First-principles data

compound, system, theory, remark, shortest Nb-O distance (Nb with 6 neighbors) [Å], longest Nb-O distance (Nb with 6 neighbors) [Å], shortest Nb-I distance (Nb with 6 neighbors) [Å], longest Nb-I distance (Nb with 6 neighbors) [Å]
monolayer NbOI2 in the NbOI2-type structure, "at -1% biaxial strain, uniform polarization reversal at fixed lattice, at the transition state", r2SCAN+rVV10, not checked against measurements, 1.89, 1.97, 2.78, 2.89